Calculated properties

BaAg3Al2 (No. 63)
functional: r2SCAN+rVV10
volumetric mass density: 6.47 g/cc
energy above the lowest-energy combination of other phases: -13 meV/atom
atomisation energy per atom: 3.48 eV per atom
D(E_F): 0.45 per eV per atom

Ti3Ru4Si (No. 229)
functional: r²SCAN
atomic volume: 13.8 A^3/atom